{"compound": "ScPd3", "space_group": "P63/mmc, hexagonal", "method": "r2SCAN meta-GGA", "free-carrier plasma energy without interband screening [eV]": 3.64, "lowest bare plasma energy over all polarisations [eV]": 3.40, "lowest plasmon energy [eV]": 9.28, "total solar absorptance of an opaque surface [%]": 45, "T_vis of a 10 nm film [%]": 14, "hyperbolic spectral bandwidth Δ(ħω) [eV]": 0.00}
{"compound": "Y2Rh4Ge3Sb", "space_group": "P-4m2, tetragonal", "method": "r2SCAN meta-GGA", "free-carrier plasma energy without interband screening [eV]": 3.97, "lowest bare plasma energy over all polarisations [eV]": 2.74, "lowest plasmon energy [eV]": 18.23, "plasmonic figure of merit −ε′/ε″ at 633 nm": 0.22, "total solar absorptance of an opaque surface [%]": 43, "T_vis of a 10 nm film [%]": 34}
{"compound": "LaCuAsP", "space_group": "Imm2", "method": "r2SCAN meta-GGA", "free-carrier plasma energy without interband screening [eV]": 2.75, "lowest bare plasma energy over all polarisations [eV]": 2.49, "lowest plasmon energy [eV]": 15.30, "total solar absorptance of an opaque surface [%]": 58, "T_vis of a 10 nm film [%]": 29, "hyperbolic spectral bandwidth Δ(ħω) [eV]": 0.00}
{"compound": "La2Co4GaAl", "space_group": "P-3m1, trigonal", "method": "r2SCAN meta-GGA", "free-carrier plasma energy without interband screening [eV]": 3.84, "lowest bare plasma energy over all polarisations [eV]": 3.26, "lowest plasmon energy [eV]": 12.62, "plasmonic figure of merit −ε′/ε″ at 633 nm": 0.39, "total solar absorptance of an opaque surface [%]": 42, "T_vis of a 10 nm film [%]": 32}
{"compound": "MgRh2Al2", "space_group": "P4/mbm, tetragonal", "method": "r2SCAN meta-GGA", "free-carrier plasma energy without interband screening [eV]": 5.22, "lowest bare plasma energy over all polarisations [eV]": 4.44, "lowest plasmon energy [eV]": 18.53, "plasmonic figure of merit −ε′/ε″ at 633 nm": 0.26, "total solar absorptance of an opaque surface [%]": 43, "T_vis of a 10 nm film [%]": 34}
{"compound": "Ca3Ni2Zn4", "space_group": "C2/m, monoclinic", "method": "r2SCAN meta-GGA", "free-carrier plasma energy without interband screening [eV]": 4.15, "lowest bare plasma energy over all polarisations [eV]": 3.78, "lowest plasmon energy [eV]": 11.61, "plasmonic figure of merit −ε′/ε″ at 633 nm": 0.64, "total solar absorptance of an opaque surface [%]": 33, "T_vis of a 10 nm film [%]": 33}
{"compound": "Mg2ZnGa", "space_group": "Amm2, orthorhombic", "method": "r2SCAN meta-GGA", "free-carrier plasma energy without interband screening [eV]": 7.25, "lowest bare plasma energy over all polarisations [eV]": 5.16, "lowest plasmon energy [eV]": 12.45, "plasmonic figure of merit −ε′/ε″ at 633 nm": 0.54, "total solar absorptance of an opaque surface [%]": 26, "T_vis of a 10 nm film [%]": 10}
{"compound": "Cr2NiRu", "space_group": "P4/mmm", "method": "r2SCAN meta-GGA", "free-carrier plasma energy without interband screening [eV]": 5.78, "lowest bare plasma energy over all polarisations [eV]": 5.54, "lowest plasmon energy [eV]": 11.69, "total solar absorptance of an opaque surface [%]": 33, "T_vis of a 10 nm film [%]": 11, "hyperbolic spectral bandwidth Δ(ħω) [eV]": 0.00}
{"compound": "Zr8Ge2C3N3", "space_group": "P-3m1", "method": "r2SCAN meta-GGA", "free-carrier plasma energy without interband screening [eV]": 3.63, "lowest bare plasma energy over all polarisations [eV]": 2.72, "lowest plasmon energy [eV]": 15.83, "plasmonic figure of merit −ε′/ε″ at 633 nm": 0.21, "total solar absorptance of an opaque surface [%]": 40, "T_vis of a 10 nm film [%]": 24}
{"compound": "ordered LaGa0.8Al0.2", "space_group": "P4/mmm, tetragonal", "method": "r2SCAN meta-GGA", "free-carrier plasma energy without interband screening [eV]": 3.48, "lowest bare plasma energy over all polarisations [eV]": 3.23, "lowest plasmon energy [eV]": 12.45, "interband absorption onset energy [eV]": 0.40, "plasmonic figure of merit −ε′/ε″ at 633 nm": 0.13, "total solar absorptance of an opaque surface [%]": 37}
{"compound": "SrSc2In9", "space_group": "P4/mmm, tetragonal", "method": "r2SCAN meta-GGA", "free-carrier plasma energy without interband screening [eV]": 5.31, "lowest plasmon energy [eV]": 11.86, "plasmonic figure of merit −ε′/ε″ at 633 nm": 0.81, "total solar absorptance of an opaque surface [%]": 28, "T_vis of a 10 nm film [%]": 20, "hyperbolic spectral bandwidth Δ(ħω) [eV]": 0.00}
{"compound": "Sr2PtAl7", "space_group": "P-4m2, tetragonal", "method": "r2SCAN meta-GGA", "free-carrier plasma energy without interband screening [eV]": 4.41, "lowest bare plasma energy over all polarisations [eV]": 2.72, "lowest plasmon energy [eV]": 13.26, "plasmonic figure of merit −ε′/ε″ at 633 nm": 0.03, "total solar absorptance of an opaque surface [%]": 40, "T_vis of a 10 nm film [%]": 18}
{"compound": "Ta2RhS6", "space_group": "C2/m, monoclinic", "method": "r2SCAN+rVV10", "free-carrier plasma energy without interband screening [eV]": 2.43, "lowest bare plasma energy over all polarisations [eV]": 0.31, "lowest plasmon energy [eV]": 22.11, "total solar absorptance of an opaque surface [%]": 65, "T_vis of a 10 nm film [%]": 47, "hyperbolic spectral bandwidth Δ(ħω) [eV]": 0.48}
{"compound": "La6RuIrPt2", "space_group": "R3", "method": "r2SCAN meta-GGA", "free-carrier plasma energy without interband screening [eV]": 2.14, "lowest plasmon energy [eV]": 10.93, "total solar absorptance of an opaque surface [%]": 47, "T_vis of a 10 nm film [%]": 28, "hyperbolic spectral bandwidth Δ(ħω) [eV]": 0.00, "interband ε2 averaged over 800–2500 nm": 33}
{"compound": "RhAl2", "space_group": "Fd-3m, cubic", "method": "r2SCAN meta-GGA", "free-carrier plasma energy without interband screening [eV]": 3.86, "lowest plasmon energy [eV]": 19.65, "total solar absorptance of an opaque surface [%]": 46, "T_vis of a 10 nm film [%]": 21, "interband ε2 averaged over 800–2500 nm": 19}
{"compound": "Sc3ZrBi4", "space_group": "Cmmm", "method": "r2SCAN+rVV10", "free-carrier plasma energy without interband screening [eV]": 3.37, "lowest bare plasma energy over all polarisations [eV]": 3.25, "lowest plasmon energy [eV]": 15.60, "total solar absorptance of an opaque surface [%]": 54, "T_vis of a 10 nm film [%]": 26, "hyperbolic spectral bandwidth Δ(ħω) [eV]": 0.00}
{"compound": "Ti6FeTe2", "space_group": "P-62m, hexagonal", "method": "r2SCAN meta-GGA", "free-carrier plasma energy without interband screening [eV]": 2.67, "lowest bare plasma energy over all polarisations [eV]": 1.45, "lowest plasmon energy [eV]": 18.12, "total solar absorptance of an opaque surface [%]": 43, "T_vis of a 10 nm film [%]": 22, "hyperbolic spectral bandwidth Δ(ħω) [eV]": 0.00}
{"compound": "ordered LaGe0.5Si0.5", "space_group": "Amm2, orthorhombic", "method": "r2SCAN meta-GGA", "free-carrier plasma energy without interband screening [eV]": 2.91, "lowest bare plasma energy over all polarisations [eV]": 2.50, "lowest plasmon energy [eV]": 13.22, "total solar absorptance of an opaque surface [%]": 52, "T_vis of a 10 nm film [%]": 30, "hyperbolic spectral bandwidth Δ(ħω) [eV]": 0.00}
{"compound": "CuMnS2", "space_group": "P-4m2, tetragonal", "method": "r2SCAN meta-GGA", "free-carrier plasma energy without interband screening [eV]": 3.69, "lowest bare plasma energy over all polarisations [eV]": 3.47, "lowest plasmon energy [eV]": 1.64, "width of the transparent window on the high-energy side of the plasmon [eV]": 0.71, "total solar absorptance of an opaque surface [%]": 57, "T_vis of a 10 nm film [%]": 87}
{"compound": "Y2Ni5C3", "space_group": "P4/mbm", "method": "r2SCAN meta-GGA", "free-carrier plasma energy without interband screening [eV]": 1.64, "lowest plasmon energy [eV]": 12.86, "plasmonic figure of merit −ε′/ε″ at 633 nm": 0.22, "total solar absorptance of an opaque surface [%]": 49, "T_vis of a 10 nm film [%]": 37, "hyperbolic spectral bandwidth Δ(ħω) [eV]": 0.00}
{"compound": "Co2HfIn", "space_group": "Fm-3m, cubic", "method": "r2SCAN meta-GGA", "free-carrier plasma energy without interband screening [eV]": 3.75, "lowest plasmon energy [eV]": 14.30, "total solar absorptance of an opaque surface [%]": 50, "T_vis of a 10 nm film [%]": 25, "interband ε2 averaged over 800–2500 nm": 18}
{"compound": "ScCuZn", "space_group": "Amm2, orthorhombic", "method": "r2SCAN meta-GGA", "free-carrier plasma energy without interband screening [eV]": 3.48, "lowest bare plasma energy over all polarisations [eV]": 2.44, "lowest plasmon energy [eV]": 13.03, "plasmonic figure of merit −ε′/ε″ at 633 nm": 0.56, "total solar absorptance of an opaque surface [%]": 37, "T_vis of a 10 nm film [%]": 34}
{"compound": "Ba3In3Ga8", "space_group": "Immm, orthorhombic", "method": "r2SCAN meta-GGA", "free-carrier plasma energy without interband screening [eV]": 3.83, "lowest bare plasma energy over all polarisations [eV]": 2.96, "lowest plasmon energy [eV]": 11.68, "plasmonic figure of merit −ε′/ε″ at 633 nm": 0.27, "total solar absorptance of an opaque surface [%]": 34, "T_vis of a 10 nm film [%]": 19}
{"compound": "Sr2Zn4In3Sn", "space_group": "P-4m2", "method": "r2SCAN meta-GGA", "free-carrier plasma energy without interband screening [eV]": 5.28, "lowest bare plasma energy over all polarisations [eV]": 4.09, "lowest plasmon energy [eV]": 11.33, "plasmonic figure of merit −ε′/ε″ at 633 nm": 0.21, "total solar absorptance of an opaque surface [%]": 37, "T_vis of a 10 nm film [%]": 24}
{"compound": "YAgIn3", "space_group": "I4mm, tetragonal", "method": "r2SCAN meta-GGA", "free-carrier plasma energy without interband screening [eV]": 3.91, "lowest bare plasma energy over all polarisations [eV]": 2.65, "lowest plasmon energy [eV]": 11.48, "plasmonic figure of merit −ε′/ε″ at 633 nm": 0.12, "total solar absorptance of an opaque surface [%]": 37, "T_vis of a 10 nm film [%]": 14}
{"compound": "Sc11Ir4Al9", "space_group": "Cmmm, orthorhombic", "method": "r2SCAN meta-GGA", "free-carrier plasma energy without interband screening [eV]": 2.70, "lowest bare plasma energy over all polarisations [eV]": 1.63, "lowest plasmon energy [eV]": 14.74, "plasmonic figure of merit −ε′/ε″ at 633 nm": 0.06, "total solar absorptance of an opaque surface [%]": 42, "T_vis of a 10 nm film [%]": 25}
{"compound": "BaAgGe", "space_group": "Pmma", "method": "r2SCAN meta-GGA", "free-carrier plasma energy without interband screening [eV]": 3.44, "lowest bare plasma energy over all polarisations [eV]": 2.58, "lowest plasmon energy [eV]": 9.46, "total solar absorptance of an opaque surface [%]": 56, "T_vis of a 10 nm film [%]": 35, "hyperbolic spectral bandwidth Δ(ħω) [eV]": 0.00}
{"compound": "Ba2AuGe3", "space_group": "Fmmm, orthorhombic", "method": "r2SCAN meta-GGA", "free-carrier plasma energy without interband screening [eV]": 1.48, "lowest bare plasma energy over all polarisations [eV]": 1.05, "lowest plasmon energy [eV]": 11.12, "total solar absorptance of an opaque surface [%]": 56, "T_vis of a 10 nm film [%]": 33, "hyperbolic spectral bandwidth Δ(ħω) [eV]": 0.00}
{"compound": "Mg4PtAu", "space_group": "P4/mmm, tetragonal", "method": "r2SCAN meta-GGA", "free-carrier plasma energy without interband screening [eV]": 6.41, "lowest plasmon energy [eV]": 7.93, "plasmonic figure of merit −ε′/ε″ at 633 nm": 1.3, "total solar absorptance of an opaque surface [%]": 24, "T_vis of a 10 nm film [%]": 27, "hyperbolic spectral bandwidth Δ(ħω) [eV]": 0.00}
{"compound": "Nb4Rh", "space_group": "R-3m, rhombohedral", "method": "r2SCAN meta-GGA", "free-carrier plasma energy without interband screening [eV]": 5.09, "lowest bare plasma energy over all polarisations [eV]": 4.96, "lowest plasmon energy [eV]": 10.58, "plasmonic figure of merit −ε′/ε″ at 633 nm": 0.43, "total solar absorptance of an opaque surface [%]": 30, "T_vis of a 10 nm film [%]": 13}
{"compound": "Zr6Pd16Al7", "space_group": "Fm-3m", "method": "r2SCAN meta-GGA", "free-carrier plasma energy without interband screening [eV]": 2.83, "lowest plasmon energy [eV]": 13.75, "plasmonic figure of merit −ε′/ε″ at 633 nm": 0.19, "total solar absorptance of an opaque surface [%]": 36, "T_vis of a 10 nm film [%]": 24, "interband ε2 averaged over 800–2500 nm": 60}
{"compound": "BaCaAu2Ga2", "space_group": "P-3m1, trigonal", "method": "r2SCAN meta-GGA", "free-carrier plasma energy without interband screening [eV]": 4.41, "lowest bare plasma energy over all polarisations [eV]": 1.52, "lowest plasmon energy [eV]": 3.28, "width of the transparent window on the high-energy side of the plasmon [eV]": 0.00, "plasmonic figure of merit −ε′/ε″ at 633 nm": 0.22, "total solar absorptance of an opaque surface [%]": 40}